Computed values

Tl4Br3Cl (space group Pm-3m, cubic) by PBE -> computed E_gap 1.85 eV
Si5C3Ge2 (space group Cm), neutral C vacancy (site 3 of 3), 30-atom cell, from the pure elements by PBE -> energy of formation -1.31 eV
Cu2Co3 (001) surface (space group Immm, orthorhombic), 12.6 Å film by vdW-DF-cx (remark: doubtful: it includes the strain energy of another functional's geometry) -> surface energy 2.56 J/m2
2H-silicon (0001) surface, 9.5 Å film, hydrogen-capped by HSE06@PBE -> CBM depth below vacuum 3.46 eV
GaIn5PSb5 (space group Cm, monoclinic) by PBE -> average nearest-neighbor distance around Sb (CN = 4) 2.835 angstrom
Al2YN3 (10-10) surface (space group P-3m1, trigonal), 10.8 Å film by PBEsol -> surface energy 2.77 J/m2
Ta3Nb3W2 (space group Pmmm) by r2SCAN -> average nearest-neighbor distance around Nb (CN = 8) 2.825 angstrom
ZrHf3S8 (space group P-3m1, trigonal), neutral hydrogen in an interstitial position, 36-atom cell, from the pure elements by rVV10 -> energy of formation 0.83 eV